DFT results

ZnAg₂SiTe₄ (I4̄2m) | r2SCAN+rVV10 | mean energy of the filled tellurium 5s states measured from the valence band edge: -11.60 eV | Te 5p orbital occupancy per atom: 4.6 | mean energy of the filled tellurium 5p states measured from the valence band edge: -3.02 eV